First-principles data

transition-state theory on r2SCAN+rVV10 run on α-cristobalite SiO₂ cut along the (101) plane and hydroxylated to 4.9 Q³ Si–OH groups per nm², etch step (*O)3SiF + H2O(g) → (*O)2SiF(OH) + *OH (H2O breaking the Si-O back bond; biaxially strained by +4%), 1.76 nm² cell (remark: this method missed its lab check on barriers; a higher saddle may lie on the way; the reference surface relaxed to a lower form) finished: log10 of the forward rate per vacant site (s⁻¹) from the gas at a reactant partial pressure of 1 Torr and 25 °C = -11.3, log10 of the forward rate per vacant site (s⁻¹) from the gas at a reactant partial pressure of 1 Torr and 250 °C = -5.6, log10 of the forward rate per vacant site (s⁻¹) from the gas at a reactant partial pressure of 1 Torr and 600 °C = -2.4, log10(k/s⁻¹) for barrier crossing from the adsorbed state at 25 °C = -11.1, log10(k/s⁻¹) for barrier crossing from the adsorbed state at 250 °C = -1.0, log10(k/s⁻¹) for barrier crossing from the adsorbed state at 600 °C = 4.3